DFT results

Crystal, Space group, Method, Wavenumber of the lowest-lying q = 0 optical phonon computed with an ML potential (negative for an unstable mode) [cm-1], MLIP highest zone-center phonon frequency without the non-analytical correction [cm-1], Minimum phonon frequency over cell-doubling q-points with a machine-learned interatomic potential (negative values denote imaginary frequencies) [cm-1], "Most negative phonon frequency (MLIP, 0 if no imaginary modes) [cm-1]", Upper limit of the phonon spectrum predicted by an ML potential [cm-1], Average vibrational frequency calculated with a machine-learned force field [cm-1]
LiMgAs, F-43m, "a learned potential, harmonic, on a structure that the potential relaxed and DFT didn't", 254, 331, 93, 0, 416, 235